{"formula": "orthorhombic MgAgLuB₆", "sg": "Amm2, No. 38", "xc": "DFT (PBEsol)", "mean atomic volume [Å^3/atom]": 10.2}